{"compound": "amorphous SiO2 with 4.1 OH per nm²", "system": "reaction O-H* + MoO2Cl2 → O-MoO2Cl* + HCl at a full inhibitor layer of butyl(dimethylamino)dimethylsilane (bound by SiMe2(nBu)(NMe2) + H* → SiC6H15* + C2H7N; 2.1 per nm²), less one molecule per cell,, 1.45 nm² cell, gas at 10 Pa", "method": "transition-state theory on rev-vdW-DF2//r2SCAN+rVV10", "remark": "not checked against measurements; one patch of a glass that a learned potential made; the slab has a lower form; with estimated vibrations", "Arrhenius parameter Ea for the rate constant from the adsorbed state at 400 °C [eV]": 0.59, "log10 of the rate constant from the adsorbed state in s⁻¹ at 400 °C": 7.4, "decadic logarithm of the reverse reaction rate constant, k in s⁻¹, at 400 °C": 9.2, "log10 of the reaction probability at 400 °C": -6.1}